| formula | case | method | remark | barrier height measured from the adsorbed state [eV] | transition state energy with respect to the separated reactants [eV] | backward barrier from the adsorbed product state [eV] | overall activation barrier including product desorption (maximum energy increase from any state to a subsequent one) [eV] |
|---|---|---|---|---|---|---|---|
| Si(100) 2×1 with each dimer OH-capped on one atom and H-capped on the other, the OH-capped atoms all on the same side of the row | etch step (*Si)2(*SiH)Si(OH) + HF(g) + H2O(g) → (*Si)2(*SiH)SiF + H2O(g) + H2O(g) (HF replacing OH, with H2O as the proton's relay), 1.18 nm² surface cell | rev-vdW-DF2//r²SCAN+rVV10 | r2SCAN+rVV10 missed its lab check on barriers; a higher saddle may lie on the way | 0.73 | -0.68 | 0.37 | 1.09 |